Computed values

Task: estimate the B3LYP-D4/C-PCM with no outer waters result for aqueous [Co(C9H6NO)(H2O)4]⁺ (octahedral, quartet, ligand bound by 1 phenolic O and 1 ring N; ligand, in any protonation state: 8-hydroxyquinolinate).
Answer: bond length from Co to the ligand's phenolic O 2.029 Å, bond length from Co to the ligand's ring N 2.105 Å, shortest bond length from Co to water 2.155 Å and longest bond length from Co to water 2.167 Å